Formula, Symmetry, System, expt., Method, Remark, Result
trigonal GdAl2Si2, P-3m1, "Gd-site Y, 1 in 6", -, PBEsol+U+SOC, -, "near-Fermi-level density of states (DOS, window half-width ≈ 0.4 eV) 0.317 states/eV per atom; total spin magnetic moment of the cell 35.58 Bohr magnetons; highest spin moment of any atom 6.886 Bohr magnetons; maximum magnitude of the site-projected orbital moment 0.001 Bohr magnetons"
chalcopyrite ZnSiP2, I-42d, -, "band gap 2.07 eV (chalcopyrite, pseudodirect)", r2SCAN0, -, calculated largest energy gap near the Fermi level 2.815 eV; calculated highest occupied to lowest unoccupied eigenvalue gap 2.815 eV
rhombohedral Rb2AuCl, R-3m, "(10-10) facet, 8.1 Å film", -, r2SCAN+D3(BJ), -, surface energy 0.35 J/m²
hexagonal Sc3RuGa2Al3, P-62m, "(10-10) facet, 5.7 Å film", -, HSE06 hybrid DFT, doubtful: it includes the strain energy of another functional's geometry, surface energy 1.71 J/m²
trigonal TlCrOsO6, P312, "neutral native Tl interstitial, 27-atom cell", -, optPBE-vdW, "doubtful: the moment doesn't fit the electron count, so bands are partly filled on this k-mesh", total spin magnetic moment of the cell 9.851 Bohr magnetons; highest spin moment of any atom 2.140 Bohr magnetons
rhombohedral InAl4As4Sb, R3m, "(11-20) facet, 8.3 Å film", -, r2SCAN meta-GGA, -, surface energy 0.68 J/m²
orthorhombic Rb2Au2SeTe, Amm2, "(010) facet, 10.5 Å film", -, DFT (PBEsol), "doubtful: the cells may differ in a second way, such as a distortion that only some of them made, so their differences needn't come from the stated change", calculated lowest direct bandgap 1.636 eV
ScSbSeTe2, -, "Se-site Bi in a sheet, 1 in 4", -, HSE06 hybrid DFT, doubtful, vacuum work function 5.35 eV
NbRu2Al, Fm-3m, "Pt substituting for Al, 1 in 8", -, r2SCAN meta-GGA, -, ΔE_sub 2.77 eV
MnNi3TeSe3, R3m, -, -, r2SCAN meta-GGA, -, "near-Fermi-level density of states (DOS, window half-width ≈ 0.4 eV) 0.623 states/eV per atom"
triclinic Mg4ZrTi3O12, P-1, -, -, DFT (PBEsol), -, ΔEf -2.99 eV/atom
tetragonal CaLa2CSn, P4/mmm, "neutral native La interstitial, 30-atom cell, from the pure elements", -, DFT (PBEsol), -, ΔEf 3.29 eV
Al2InGa3PAs5, R3, -, -, r2SCANh, doubtful, calculated band gap 1.46 eV
monoclinic InSb2Te4, C2/m, -, -, MS1, -, "near-Fermi-level density of states (DOS, window half-width ≈ 0.4 eV) 0.378 states/eV per atom"
monoclinic Sc2TiZnN, P2/m, "Zn-site In, 1 in 6", -, r2SCAN meta-GGA, -, ΔE_sub -0.64 eV
Si2Te2I, P-1, -, -, rVV10, -, ΔEf -0.16 eV/atom
monoclinic Pt12Si3Ge, Cm, -, -, DFT (PBEsol), -, "near-Fermi-level density of states (DOS, window half-width ≈ 0.4 eV) 0.342 states/eV per atom; mixing energy relative to Pt3Si and Pt3Ge in the C2/m structure 3.233 meV per atom"
orthorhombic RaAg2SnSe4, I222, -, -, HSE06 hybrid DFT, -, ΔEf -0.85 eV/atom
orthorhombic Sr3AsBi, Pmmn, "(100) facet, 9.6 Å film", -, HSE06 hybrid DFT, -, calculated lowest direct bandgap 0.832 eV
orthorhombic V2Pt3Pd, Cmmm, -, -, r2SCAN meta-GGA, doubtful: it includes the strain energy of another functional's geometry, ΔEf -0.46 eV/atom
Ti2MoC2Si, P3m1, -, -, HSE12s, -, "near-Fermi-level density of states (DOS, window half-width ≈ 0.4 eV) 0.316 states/eV per atom"
monoclinic SnPt2STe5, Cm, -, -, r2SCAN+SOC, doubtful: it includes the strain energy of another functional's geometry, ΔEf -0.28 eV/atom
hexagonal Ti4InBiN2, P-6m2, "(11-20) facet, 8.0 Å film", -, N12, -, vacuum work function 3.35 eV
orthorhombic Sc2Te3, Immm, "(010) facet, 17.3 Å film", -, HSE06 hybrid DFT, -, calculated lowest direct bandgap 1.018 eV
orthorhombic Fe5CoAl6, Cmmm, -, -, r2SCAN meta-GGA, -, lattice parameter a 4.047 Å; b 12.04 Å; length of lattice vector c 5.851 Å; ρ 5.826 g/cm3; average nearest-neighbor distance 2.432 Å; average distance between Fe and its 8 nearest neighbours 2.504 Å
monoclinic Ta2NbMo8, C2/m, "(001) facet, 20.5 Å film", -, r2SCAN+SOC, doubtful: it includes the strain energy of another functional's geometry, surface energy 3.48 J/m²
MgSiO3 ilmenite, -, "Si-site Ga, 1 in 8", "undoped MgSiO3 (enstatite, Pbca): band gap 8.8 eV (300 K, normal-incidence specular reflectance)", r2SCAN meta-GGA, -, calculated largest energy gap near the Fermi level 6.426 eV; calculated highest occupied to lowest unoccupied eigenvalue gap 0.000 eV
trigonal Ca3ZnAl3Sn2, P31m, "neutral native Zn interstitial, 27-atom cell", -, DFT (PBEsol), -, maximum host-atom displacement Δr_max 0.601 Å
monoclinic Ni4Fe4CoPd5, Pm, -, -, DFT (PBEsol), -, magnetic moment 1.21 μB per atom
hcp Hf, P63/mmc, -, -, DFT-LDA, -, "near-Fermi-level density of states (DOS, window half-width ≈ 0.2 eV) 0.850 states/eV per atom"
hexagonal Y3PtPd2Sn3, P-62m, "(10-10) facet, 6.4 Å film", -, HSEsol, -, calculated band gap 0.00 eV
perovskite YRuO3, -, "(100) facet, 8.7 Å film", -, r2SCAN meta-GGA, -, average nearest-neighbor distance 2.040 Å; film thickness t from the outermost nuclear positions 7.829 Å; minimum interatomic distance 1.923 Å